Simulation summary

At the r²SCAN level, a P-for-S substitution (PS) (site 1 of 3) in In2S3 (P-1, #2) (1/18 substitution) (remark: doubtful) shows a net spin moment of the cell of 0.998 μB.